rev-vdW-DF2 run on TaNi₃ in Pm3̄n finished: E_f = -0.30 eV/atom
PET-OMAD-S (machine-learned potential) run on LaScSi in I4/mmm finished: E_f = -0.61 eV/atom
AM05 run on Sr₂AuP in R3̄m (remark: doubtful: it includes the strain energy of another functional's geometry) finished: E_f = -0.81 eV/atom
PET-OMAD-S (machine-learned potential) run on SrCaAg₂Cu₂Si₄ in C222 finished: E_f = -0.36 eV/atom
HSE06 hybrid DFT run on InGaAl₂Sb₂As₂ in Cm finished: E_f = -0.36 eV/atom
TM run on TiAlC in P4/nmm finished: E_f = -0.52 eV/atom
DFT (PBEsol) run on SrAs₂ in P2₁/m finished: E_f = -0.77 eV/atom
LDA+SOC run on TaW₂Mo₃ in P4/mmm (remark: doubtful: it includes the strain energy of another functional's geometry) finished: E_f = -0.07 eV/atom
DFT (PBEsol) run on HfTi2Ir9 in P-3m1 finished: E_f = -0.75 eV/atom
r2SCAN+rVV10 run on Mg₄Au₄Al₃Ga in P4̄3m (remark: doubtful: it includes the strain energy of another functional's geometry) finished: E_f = -0.44 eV/atom
r2SCAN meta-GGA run on Ti5Cu in Cmmm finished: E_f = 0.03 eV/atom
HSE06 hybrid DFT run on Mo3AsP2 in P-6m2 finished: E_f = -0.60 eV/atom
r2SCAN+rVV10 run on Zr₂AlN in R3̄m finished: E_f = -1.19 eV/atom
HSE06 hybrid DFT run on Sn2Ge9Si in P3m1 finished: E_f = 0.06 eV/atom
PET-MAD-S 1.6 (machine-learned potential) run on Cd₂Sn₂As₂BiSb in C2 finished: E_f = -0.08 eV/atom
HSE06 hybrid DFT run on PdPt5Cu2 in I4/mmm finished: E_f = -0.11 eV/atom